| Crystal | Case | Functional | Remark | Result |
|---|---|---|---|---|
| otherwise H-passivated Si(001)-(2 × 1) surface | reaction Si3H8(g) → Si3H7* + H* (dissociative adsorption) at the two atoms of one dimer (bare Si and bare Si), periodic cell with a 2.36 nm² cross section | HSE06-D3(BJ)//r2SCAN+rVV10 | r2SCAN+rVV10 missed its lab check on barriers | ΔE‡ relative to the adsorbed reactants 0.11 eV; transition-state energy relative to the separated reactants -0.78 eV; reverse barrier 2.09 eV; maximum cumulative rise in energy from any state to a later one on the reaction profile, net of any dips 0.11 eV |
| α-cristobalite SiO2(101) with 4.9 single silanols per nm² | etch step (*NH)2(*O)SiF + HF(g) → (*NH)2SiF2 + *OH (HF breaking the Si-O back bond; NH in place of two of the site's O neighbours), 1.63 nm² cell | HSE06-D3(BJ)//r2SCAN+rVV10 with a ωB97M-V cluster correction | r2SCAN+rVV10 missed its lab check on barriers | reaction barrier measured from the adsorbed initial state 1.83 eV; transition-state energy relative to the separated reactants 1.20 eV; reverse barrier 1.28 eV |